Calculated properties

compound  space group  case  functional  remark  result
ZnS  P63mc  hexagonal wurtzite, tensile loading parallel to [2-1-10], cell otherwise free to deform  r2SCAN  -  ε_trans along [0001] at ε_axial = +15% -3.1 %; ε_trans along [0001] at ε_axial = +17.5% -3.9 %; ε_trans along [0001] at ε_axial = +20% -4.6 %; ε_trans along [0001] at ε_axial = +22.5% -5.3 %; ε_trans along [0001] at ε_axial = +25% -5.9 %; ε_trans along [0001] at ε_axial = +27.5% -6.6 %
decomposition of Co(CH2CHCH2)(CO)3* to Co(CH2CHCH2)(CO)2* + CO* on Si-terminated CoSi2(111) with an overlayer of 16.1 Si atoms nm⁻²  -  simulation cell of 1.49 nm² in the surface plane  harmonic transition-state theory on r²SCAN+rVV10//rev-vdW-DF2  the same calculation in rev-vdW-DF2 missed its lab check on clean surfaces' barriers; the barrier may be too high, as the path starts above the reactants' lowest state; only an estimate, as no saddle converged; may be too fast, as any rise to the separated fragments isn't counted  decadic logarithm of the forward rate coefficient in s⁻¹ at 200 °C 4.2; decadic logarithm of the forward rate coefficient in s⁻¹ at 300 °C 6.1; decadic logarithm of the forward rate coefficient in s⁻¹ at 400 °C 7.4; log10 of the probability of reaction per surface impingement from the gas at 300 °C -2.0
3C-SiC  -  substitutional vanadium on the silicon site, 3C polytype, charge 0, spin 1/2, about D2d symmetry, nucleus: C with 3 Si at 1.87 to 1.88 Å and 1 V at 1.96 Å, 1.96 Å from the atom with the most spin, mean of 4 alike  HSE06  -  smallest-magnitude principal value of the ¹³C hyperfine tensor -17.5 MHz; principal ¹³C hyperfine coupling constant of intermediate magnitude -19.2 MHz; A(¹³C) principal value (largest in magnitude) -20.9 MHz; core-polarization contribution to the ¹³C isotropic hyperfine coupling constant 3.75 MHz
Ga–O bond cleavage in Ga(OH)2(H2O)-OGa(OH)2(H2O) (a cluster model of Ga2O3) by H3PO4 in aqueous solution  -  3 extra explicit H2O, [etchant] = 1 M, incoming ligand coordinates to the metal first  ωB97M-V/SMD//B3LYP-D4  this method missed its lab check; the metal has fewer neighbors than in many solids, so may react far more easily than its film; the metal may hold too few waters; ωB97M-V's barriers on metals are below measured ones; forms with a further bridge, which can be much lower, were left out  Gibbs free energy barrier at 25 °C (largest rise from the reactants or any preceding minimum) 28.5 kJ mol⁻¹; log10(k_Eyring/s⁻¹) per bond at 25 °C with 1 mol/L etchant 7.8
SiF2-NH Si-N bond of the silicon nitride model ring SiF2NH(SiH2NH)3 broken by HF with H3O⁺ in water  -  with 3 extra water molecules treated explicitly, 1 mol L⁻¹ preassembled etchant, via an associative pathway  B3LYP-D4/C-PCM  this method missed its lab check; another path, with a much lower barrier, may be taken instead; ωB97M-V's Si-N barriers are far below those from measured etch rates  Gibbs free energy at 25 °C of the upper point relative to the lower point (points taken from the ωB97M-V barrier) 37.2 kJ mol⁻¹
Rh  Fm-3m  random distribution of Sb on the Rh sublattice, defect-to-lattice-site ratio 2.9:100, frozen ions, orientationally averaged  LDA + Kubo-Greenwood on PBEsol geometries  -  ρ_res 10.9 μΩ cm; residual resistivity per unit defect concentration 3.8 μΩ cm per % of sites
(10-10) surface of β-Si3N4 bearing 4.5 NH2 and 4.5 NH per square nanometer  -  band of the rock of NH2 bonded to Si (6 modes per cell) at the reacting site before the step N-H* + HfCl4 → N-HfCl3* + HCl, lateral cell size 1.3 nm²  r²SCAN+rVV10  such values missed their lab check in r2SCAN+rVV10  intensity-weighted harmonic frequency ΣI_iω_i/ΣI_i 943 cm⁻¹; harmonic frequency of the deuterated isotopologue (D replacing H) 730 cm⁻¹
W substituting for Si at the (101) twin boundary in MnP-type NiSi  -  one solute atom per 1.01 nm²  PBEsol  not checked against measurements  minimum segregation energy over all sites, relative to a substitutional site in bulk NiSi (negative if bound) -1.28 eV
amorphous oxide with a metal composition of In:Ga:Zn = 2:3:1  -  Ga atom (bonded to 5 O at 1.87 to 2.11 Å), quenched, defect-free, sample ID 8  HSE06 on r²SCAN geometries  such values missed their lab check; a learned potential made the glass  gallium-71 quadrupolar coupling C_Q -18.4 MHz
amorphous oxide with a metal composition of In:Ga:Zn = 1:1:4  -  Ga atom (bonded to 4 O; 3.23 Å from the defect) at an O vacancy with one H 3.8 Å away (charge -1; as H on metal; the missing O was bonded to 1 In, 1 Ga and 2 Zn; the metals nearest to the vacant site are Zn at 1.6 Å, In at 1.6 Å, Zn at 2.1 Å, Zn at 2.4 Å and Ga at 2.9 Å)  HSE06 on r²SCAN geometries  such values missed their lab check; a learned potential made the glass; it may ionize in a larger cell; metals trap two of the electrons, and in HSE06 such forms are almost never as stable as charge +1  gallium-71 quadrupolar coupling C_Q -8.2 MHz
O interstitial near the m-HfO2(001)/a-SiO2 interface  -  0.3 Å into the monoclinic HfO2 from interface 2, bonded to 2 O at charge +2, bonded to 2 Hf + 1 Si at charge -2  HSE06  one site in one model  net spin magnetic moment in charge state -2 0.00 μ_B; closest-neighbor bond length of the O atom, to Si, charge state -2 1.825 angstrom; intrinsic atomic orbital (IAO) partial charge of O in charge state -2 -0.81 e
amorphous In-Zn oxide (In:Zn = 1:5)  -  In atom (bonded to 5 O at 2.06 to 2.37 Å), defect-free, quenched sample 4  HSE06 on r²SCAN geometries  such values missed their lab check, which had only other elements; a learned potential made the glass  indium-115 quadrupolar coupling C_Q -271 MHz
clean Ni(111)  -  ordered monolayer of the thiol C6H6S (R-SH → RS* + ½ H2, R = phenyl)  r²SCAN+rVV10 on rev-vdW-DF2 geometries  this kind of calculation missed its lab check; at one density or more, a ring has leant over, and binds through its carbons  molecular areal density of lowest energy per molecule (candidates 3.21, 3.85 and 4.81) 3.21 molecules/nm²
•Ge≡Si3 dangling-bond center close to the SiO2/relaxed Si0.75Ge0.25(001) interface  -  0.5 Å into the Si0.75Ge0.25 from interface 2, total charge 0, reaction: Ge• + H2O → Ge-OH + H  r²SCAN+rVV10  one path at one site in one model; the released atom ends up bonded, not free; an end point may not be fully relaxed; the products have a lower arrangement; not checked against measurements  relative energy of the final state (zero: separated neutral dangling bond and H2O gas molecule) 0.82 eV
gas-phase ligand exchange PtH2(CH3)Cp + AlH3 → PtH3Cp + AlH2(CH3)  -  -  PW6B95-D3(BJ) on a saddle from the learned potential OrbMol-v2  not checked against measurements; DFT didn't confirm this saddle  electronic energy of the transition state for step 2 of 2 on the singlet pathway relative to the separated reactants -25.1 kJ mol⁻¹
Au  Fm-3m  suspended (111)-oriented film, 0.71 nm in thickness,, slab of 3 atomic layers, ordered N adlayer (6.8 atoms/nm²) on the top surface  r2SCAN  the adsorbed layer is unstable against desorbing as molecules  perpendicular offset Δz of N above the highest-lying atom of the film 0.92 angstrom; shortest N–Au adsorbate–substrate distance 2.02 angstrom
amino-functionalized (001) facet of monoclinic-phase HfO2, carrying 3.8 NH2 bridges and 3.8 OH bridges per nm²  -  intact adsorbed O3, 0.95 nm⁻² coverage  r²SCAN on r²SCAN+rVV10 geometries  the surface is metastable, as it has a lower form; at best metastable, as a reacted form is lower; a bond of the surface opens  adsorbate-induced vacuum level shift relative to the adsorbate-free surface 0.56 eV
clean Ru(0001)  -  band of the C-H stretch of CH3 bonded to C (the highest in wavenumber of 3 such; 2 modes per cell) at the reacting site after the step Cu(acac)2 → Cu(acac)* + acac*, lateral cell size 1.0 nm²  r²SCAN+rVV10  such values missed their lab check in r2SCAN+rVV10; the product may have lower forms  lowest harmonic frequency in the band 2986 cm⁻¹; highest harmonic frequency in the band 2997 cm⁻¹
bare Co(0001)  -  surface Co atom (bonded to 9 Co, and to Cl of the adsorbate; 0.1 Å above the adsorbate-free surface's top heavy atom; one of 4 alike) beside intact adsorbed WCl5, coverage 1.19 per nm²  r²SCAN ΔSCF on r²SCAN+rVV10 geometries  its lab check passed, but had no case like this; about the mean of a spin-split line  ΔBE(Co 2p3/2) vs. the substrate peak -0.20 eV; Co 2p3/2 core-level shift excluding final-state screening, relative to the same line of the substrate -0.18 eV; core-hole screening contribution to the Co 2p3/2 BE shift relative to the substrate signal -0.02 eV
TaB2  P6/mmm  vacancy-mediated iron diffusion, replacing tantalum, with a tantalum-site vacancy as its partner  optB86b-vdW on r²SCAN geometries  -  m_Fe, lowest-energy state 0 μ_B
VN  P-6m2  vacancy-mediated nickel diffusion, substitutional on the N site, paired with a N vacancy, chemical potentials limited by the elemental phases or spontaneous vacancy formation, competing compounds neglected  RPBE on r²SCAN geometries  the same calculation in r2SCAN missed its lab check; a lower path may be missing; diffusion in real samples may be far faster  diffusion activation energy at the equilibrium vacancy concentration under V-rich conditions 3.13 eV; diffusion activation energy at the equilibrium vacancy concentration under N-rich conditions 5.07 eV
antipolar orthorhombic (Pbca) ZrO2 doped with 12.5 cat.% Ce  -  -2% biaxial strain relative to the polar phase's (111) plane, lowest-energy orientation for this phase, one Zr28Ce4O64 SQS cell  PBEsol  not checked against measurements  shortest edge length of the pseudo-cubic unit cell 5.055 angstrom; intermediate edge length of the pseudocubic cell 5.100 angstrom; pseudocubic long-axis length 5.239 angstrom
clean ZrN(100) surface  -  ordered monolayer of the carboxylic acid C11H5F17O2 (R-COOH → RCOO* + ½ H2, R = 1H,1H,2H,2H-perfluorodecyl), 2.73 molecules/nm², 2 per cell  r²SCAN+rVV10 on rev-vdW-DF2 geometries  this kind of calculation missed its lab check; such changes were mostly too negative  overlayer-induced change in work function ΔW 0.78 eV
an As vacancy near the interface of HfO2 on Ga-terminated GaAs(001)  -  1.8 Å into the GaAs from interface 1, the upper cation-terminated (001) face of GaAs against HfO2, at a site bonded to 4 Ga, Fermi level at the VBM of GaAs, against grey As  HSE06  one site in one model; the defect moves or rebonds away from this site; not converged with the cell's size; not checked against measurements  formation energy of the defect with charge q = -3 6.05 eV
Al4Sb3As  P-43m  P_Al, ordered alloy, chemical potentials referenced to the elemental phases  rev-vdW-DF2 with HSE06 band edges  not checked against measurements  defect formation energy E^f for a mid-gap Fermi level 1.93 eV; stable charge state q at midgap EF 0.00 e
pristine (001) facet of monoclinic-phase ZrO2  -  ordered monolayer of the amine C18H39N (R-NH2 → RNH2*, R = octadecyl), 3.73 molecules/nm², 1 per cell  rev-vdW-DF2  this kind of calculation missed its lab check; such tilts were far too large  chain tilt θt away from the perpendicular to the surface 49 deg
Ti(N(CH3)2)2Cl2 adsorbed on Si-terminated C54-TiSi2(111) precovered with 7.3 CH3 per nm²  -  simulation cell of 1.36 nm² in the surface plane  r²SCAN+rVV10//rev-vdW-DF2  the same calculation in rev-vdW-DF2 missed its lab check on clean surfaces; the surface itself rearranges; the layer rearranges into a lower form than its reference; an adsorbed state may be short-lived; the layer has a lower arrangement that the search missed; may include a further rebuilding of the surface  adsorption energy E_ads (negative = bound) -0.46 eV
dissociation of adsorbed TaF5 into adsorbed TaF4 and F on the I-covered, Si-terminated TaSi2(10-12) surface (6.5 I nm⁻²)  -  simulation cell of 1.53 nm² in the surface plane  harmonic transition-state theory on RPBE//rev-vdW-DF2  the search may have missed a lower arrangement of the layer; may be too fast, as any rise to the separated fragments isn't counted  log₁₀ of the reaction probability per gas-surface collision at 300 °C, without blocking by the layer -23.0
InGaZnO4  P2/m  Li on Zn's site next to Zn on Ga's site, Ga and Zn ordered in rows, charge -1, spin 1/2, about C1 symmetry, nucleus: Ga with 4 O at 1.83 to 1.88 Å, 2.65 Å from the atom with the most spin  PBEsol on HSE06 geometries  the isotropic part lacks core polarization  A_iso(⁶⁹Ga) -29.1 MHz; b(⁶⁹Ga) (axial hf term, A∥ = a + 2b) 0.28 MHz
Ti  P63/mmc  Be_i  PBEsol on r²SCAN geometries  not checked against measurements  E_sol(Be) vs. bulk Be 1.68 eV
Hf(NEtMe)4 adsorbed on bare GaN(10-10)  -  0.55 intact molecules per nm²  ωB97M-V//r²SCAN+rVV10  not checked against measurements; partly dissociated, with a bond stretched by over 18%  adsorption energy (negative if bound) -4.92 eV
SiCl2F* dissociation to SiCl2* and F* on Mo/Si-terminated t-MoSi2(110)  -  -  rev-vdW-DF2  not checked against measurements  reaction energy E_rxn, non-interacting separate adsorbates 0.56 eV